Computed values

rock-salt AlN co-doped with 25 at.% Ca and 25 at.% Sn (cation basis), stress-free, Al24Ca12Sn12N48 SQS supercell, one configuration by r2SCAN+rVV10 → effective CN of N 4.6, average bond length of N 2.116 angstrom
HCOOH* dissociation to HCO* + OH* on Rh(111) with 1.3 acac/nm² preadsorbed, 1.57 nm² cell, acac: acetylacetonate by harmonic transition-state theory on optB88-vdW//rev-vdW-DF2 (remark: the same calculation in rev-vdW-DF2 missed its lab check on clean surfaces' barriers; the barrier may be too high, as the path starts above the reactants' lowest state; any barrier to entering the layer is left out) → log10 of the unblocked reaction probability per gas-surface encounter at 300 °C (no blocking by the layer) -1.6
an O vacancy with 2 N in place of 2 O beside it near the interface of Al2O3 on As-terminated In0.5Ga0.5As(001), 1.0 Å into the amorphous Al2O3 from interface 1, the upper As-terminated (001) face of In0.5Ga0.5As against Al2O3 by TASK (remark: one site in one model; one charge is only metastable; includes a wider rearrangement of the stack; its depth differs with its charge; the same calculation in HSE06 missed its lab check) → 0/-1 CTL relative to the In0.5Ga0.5As VBM 2.32 eV
amorphous mixed oxide of indium, gallium and zinc in the atomic proportions 2:1:3, O atom (bonded to 1 In, 1 Ga and 2 Zn; to 1 In, 1 Ga and 1 Zn without the defect; 2.58 Å from the defect) at interstitial H (charge -1; as a hydroxyl; nearest metals Zn at 2.4 Å, Ga at 2.5 Å, Ga at 2.5 Å, Ga at 2.6 Å and Zn at 3.3 Å) by HSE06 on r2SCAN geometries (remark: such values missed their lab check; a learned potential made the glass; metals trap two of the electrons, and in HSE06 such forms are almost never as stable as charge +1; includes a lasting rearrangement of the glass) → C_Q(¹⁷O) 4.67 MHz
V_N–2H complex near the interface of Si3N4 on the polar GaN faces, amorphous Si3N4 on GaN(0001) (Ga face), interface no. 1, 1.5 Å from the interface into the Si3N4 by HSE (remark: one site in one model; the defect moves or rebonds away from this site; not checked against measurements) → ΔE(passivation) with H2 molecules as the source or sink of atoms, for εF at midgap in GaN (negative values exothermic) -1.17 eV
m-hafnium dioxide, Sn-O pair (Sn_{Hf}–O_{i}), charge -1, spin 1/2, about C1 symmetry, nucleus: Hf with 7 O at 2.04 to 2.25 Å, 3.19 Å from the atom with the most spin by PBEsol on HSE06 geometries (remark: this charge is never the stable one) → site spin magnetisation (Voronoi-cell integration) -0.003 electrons
ordered Sc0.125Al0.875N [Cm, monoclinic], Al-site Si, atomically ordered alloy, substitution at the 4b Wyckoff site, 4 neighbouring N atoms, average site–N distance 1.89 Å by HSE (remark: a lower state may be missing; a charge may not be stable; a further charge may be stable; this method missed its lab check) → lowest stable charge state -1 e
conversion of surface-bound NH3 to surface-bound NH2 and one H adatom on Ir(211) with acac preadsorbed at an areal density of 1.6 nm⁻², 1.82 nm² cell, acac: acetylacetonate by optB88-vdW//rev-vdW-DF2 (remark: the same calculation in rev-vdW-DF2 missed its lab check on clean surfaces' barriers; the layer rearranges into a lower form than its reference; the layer has a lower arrangement that the search missed; counts from the reactant's rearranged layer; the search may have missed a lower arrangement of the layer) → barrier height from the adsorbed reactant to the transition state 1.20 eV
GaF3(01-12) at its sixfold site, reaction GaBr2* + F* + SiBr4(g) → GaBr3* + SiFBr3(g) at a top Ga atom (originally bonded to 6 F), 2.01 nm² cell by r2SCAN+rVV10 (remark: not checked against measurements; a state may be metastable) → reaction energy of the ligand's uptake 0.18 eV
gas-phase abstraction Sc(Me-amd)Cp2 + H → Sc(CH3NC(CH3)NCH2)Cp2 + H2, Me-amd: N,N'-dimethylacetamidinate by PBE0-D3(BJ)//ωB97X-D3(BJ) (remark: the same calculation in ωB97M-V missed its lab check on transition metals' reaction enthalpies) → ΔH_rxn at 298 K -74.5 kJ mol⁻¹
amorphous mixed oxide of indium, gallium and zinc in the atomic proportions 1:2:1, Zn atom (bonded to 4 O; 3.44 Å from the defect) at interstitial H (charge +1; as a hydroxyl; nearest metals Ga at 2.4 Å, Zn at 2.6 Å, Ga at 2.7 Å, Ga at 3.3 Å and In at 3.4 Å) by r²SCAN (remark: not checked against measurements; a learned potential made the glass; without the cell's charged background, about 0.2 eV higher per unit of positive charge; with the core hole its sign may differ) → Zn 1s binding energy shift in the initial-state approximation, relative to the Zn mean in the pristine film 0.45 eV, ΔEB(Zn 1s, initial state) with respect to the same site in the defect-free cell 0.13 eV
a free-standing (-111) film of 8 cation layers cut from monoclinic (P21/c) Hf0.5Zr0.5O2, Hf and Zr in alternate planes, with 4 × (O replaced by 2 F) on each face per 44 Å² cell by r2SCAN+rVV10 (remark: not checked against measurements) → mean d(M–O_3c) at the surface 2.06 angstrom, average Bader charge on surface O atoms bonded to 3 cations -1.25 e, mean d(M–O_4c) at the surface 2.20 angstrom, average Bader charge on surface O atoms bonded to 4 cations -1.33 e
Ti-O bond-breaking step in the wet etch of TiF3-OSi(OH)3 (cluster model of Ti silicate) by aqueous H2O2 (O-O bond retained), with 3 extra explicit water molecules and 1 M etchant, route where the new group first attaches to the metal by PBE0-D3(BJ)/SMD//B3LYP-D4 (remark: this method missed its lab check; includes the metal's uptake of water; the metal may hold too few waters; forms with a further bridge, which can be much lower, were left out) → ΔG of TS5 (Ti–O cleavage) vs. separated reactants at 25 °C -5.6 kJ mol⁻¹, relative Gibbs energy of the post-reaction complex (25 °C, separated reactants as zero) -22.7 kJ mol⁻¹
a 5-atom Ir cluster on bare monoclinic ZrO2(-111), lowest form found, unreacted with the surface by rev-vdW-DF2 (remark: the same calculation in r2SCAN+rVV10 missed its lab check) → formation energy per atom relative to the bulk metal 2.41 eV, per-atom atomisation energy of the adsorbed cluster into gas-phase atoms, leaving the clean slab 5.30 eV
α-quartz silicon dioxide [P3_221, trigonal], Al-Zr pair (Al_{Si}–Zr_{Si}), charge 0, spin 1/2, about C1 symmetry, nucleus: O with 1 Al at 1.80 Å and 1 Zr at 2.03 Å, with the most spin by r2SCAN on HSE06 geometries (remark: HSE06, which gave the structure, may spread the hole too far) → oxygen-17 quadrupole coupling constant (QCC) -11.1 MHz, site spin magnetisation (Voronoi-cell integration) 0.635 electrons
gaseous AsMe2(SMe), name: (methanethiolato)dimethylarsine by binary-encounter-Bethe (BEB) theory on Hartree-Fock orbitals with an ωB97M-V threshold (remark: this method missed its lab check) → total electron-impact ionization cross section at the peak 16.7 Å²
threefold-coordinated Ge atom with one dangling bond and three Ge neighbours, near the interface between SiO2 and Ge(001), 1.1 Å into the Ge from interface 2, total charge 0, reaction: Ge• + HF → Ge-F + H by HISS (remark: one path at one site in one model; a route with other bond changes is lower; not checked against measurements) → transition-state energy relative to the isolated neutral dangling bond and gas-phase HF 2.12 eV
the aqueous cleavage of the Si-O bond of Si(OPO(OH)2)(OSiH3)2-OSiH3 (a cluster model of SiO2) by HF2⁻, 3 further explicit waters, etchant at 1 mol/L, associative path by ωB97M-V/C-PCM//B3LYP-D4 (remark: this method missed its lab check) → ΔG of the first intermediate (adduct) vs. separated reactants at 25 °C -9.1 kJ mol⁻¹
near-interface Al_In plus F in an a-HfO2/a-In2O3 stack, depth in a-In2O3 = 6.7 Å, relative to interface 1 by HSE (remark: one site in one model; a metastable level; the glass itself may hold the carrier; includes a wider rearrangement of the stack; this method missed its lab check) → ε(0/-1) − E_VBM, a-In2O3 1.26 eV
reaction [Sn(C2H4O2)(OH)(H2O)2]⁺ ⇌ [Sn(C2H3O2)(OH)(H2O)] + H2O + H⁺ in aqueous solution, ligand, in any protonation state: acetate by PBE0-D3(BJ)/SMD//B3LYP-D4 with no outer waters and a literature proton hydration energy (remark: the same calculation in ωB97M-V/SMD missed its lab check; the method's mean absolute error on like measurements is 4.1 log units) → negative base-10 logarithm of the acid dissociation constant at 25 °C 1.1
Zn on W's site in amorphous W39Si23N38, mean over sites by PBEsol on r2SCAN geometries (remark: not checked against measurements; a learned potential made the glass; some hops don't start from their lowest state; only 1 site gave a value; sites were chosen for an easy hop of the host's atom) → binding energy to a neighboring W vacancy (positive = attractive) 1.02 eV, ΔQ relative to W self-diffusion (ΔEm − Eb, vacancy mechanism, Eb > 0 for attraction) -1.73 eV
TiO2 (anatase, 16 f.u.) with Ti partially replaced by 3 P and 1 Li, relaxed to zero stress, lowest-energy configuration sampled, SG P1, axes as in ideal anatase, a ≤ b by GGA-PBEsol (remark: not checked against measurements; includes local shifts around the defects) → average a-axis polar displacement of titanium atoms 0.024 angstrom, mean Ti polar displacement ⟨ub⟩ 0.009 angstrom, average Ti polar off-centering along c 0.046 angstrom, ionic dipole moment per unit volume from formal charges 9.2 μC/cm2
Mo(110), with half a layer of O in threefold hollows (2×1), P atom (in C4H10O3P; bonded to 3 O and C) of reacted BuPO3H2 (split into C4H10O3P (on Mo) and H (on O)), coverage 0.55 per nm² by PBEsol ΔSCF on r2SCAN+rVV10 geometries (remark: its lab check passed, but had no case like this; other products may be lower) → P 2p3/2 binding energy (referenced to the Fermi level, calibrated to one measured line) 133.31 eV
excess Zn atom in non-crystalline Zr41Si11N48, initial guess: largest voids, structure relaxed, mean across sites by PBEsol on r2SCAN geometries (remark: not checked against measurements; a learned potential made the glass; the glass settled further at some sites) → solution energy relative to bulk Zn 0.41 eV